Ti on the Si site at the Σ3 (112)[1-10] symmetric tilt GB in CaF₂-type CoSi2, 2.89 at/nm² of solute / r²SCAN / minimum Ti–Co separation: 2.37 angstrom / minimum Ti–Si separation: 2.53 angstrom / QTAIM (Bader) atomic charge of the Ti solute: 1.41 e / normal expansion relative to the clean grain boundary: 0.07 angstrom